Simulation summary

monoclinic HfO2 (P21/c), (C_{O} + Li_{i}) complex, charge +1, on the O site with 4 Hf at 2.14 to 2.25 Å, atom: Hf with 6 O at 2.05 to 2.28 Å, 1 C at 2.13 Å and 1 Li at 2.81 Å, 2.1 Å from the defect by DFT (r2SCAN) → Hf Bader charge q (ground state) 2.51 e, defect-induced change in the Bader charge on hafnium -0.14 e
monoclinic HfO2(010) between tungsten(110) electrodes, Hf atom (bonded to 5 O at 2.08 to 2.17 Å and 1 W at 3.18 Å; 4.3 Å from the defect's centre; 3.0 Å into the monoclinic HfO2(010) from the electrode's outer plane) at C on O's site (1.4 Å outside the electrode's outer plane) in a stack by DFT (r2SCAN) (remark: one small model of the interface; atoms move off their sites) → q_Bader(Hf) in the ground state 2.38 e, electron gain on the core-hole atom in bands within about 1 eV of the Fermi level 0.70